Calculated properties

- Ga3B2As4Sb (space group No. 8): PET-MAD-S 1.6 (machine-learned potential) formation enthalpy -0.1 eV/atom
- InSbS2 (space group No. 160): r²SCAN50 calculated minimum vertical band gap 2.285 eV
- SnIrBa (space group No. 129): PET-MAD-S 1.6 (machine-learned potential) (remark: without LO-TO splitting) maximum zone-center phonon frequency (no LO-TO splitting) 174 1/cm
- InTiBr6 (space group No. 148): PBEsol+SOC density of electronic states g(E) within roughly 0.2 eV on either side of the Fermi level 0.361 states/eV per atom